## KHg₂Tl₂ (#139)
DFT-PBEsol results
logarithmic mean energy of the phonons that couple: 2.3 meV
London penetration depth without defects: 64 nm
coherence length without defects: 82 nm
spread of the superconducting gap over the Fermi surface: 38 %
product of λ and the phonons' mean square energy: 26 meV²

## DyRh₂Sn (#139)
PBEsol, at 300 K with vibrations results
volume at 300 K with vibrations by PBEsol: 17.71 Å³ per atom